At the r2SCAN+U level, Na3Li3Cr2F12 [Ia-3d] shows a Na RMS displacement per axis at 298 K of 0.126 angstrom, a Li RMS displacement per axis at 298 K of 0.115 angstrom, a Cr RMS displacement per axis at 298 K of 0.085 angstrom and a F RMS displacement per axis at 298 K of 0.115 angstrom.
According to HSE06 + spin-orbit coupling, electrons in Ti2O(PO4)2 [P-1] (remark: The electrons are so heavy that they may hop rather than move in bands, which the calculation assumes) has a maximum PF/τ at room temperature of 3.3 ×10¹⁰ W/(m K² s), a maximum PF/τ at 600 K of 5.4 ×10¹⁰ W/(m K² s) and a maximum PF/τ at 900 K of 6.1 ×10¹⁰ W/(m K² s).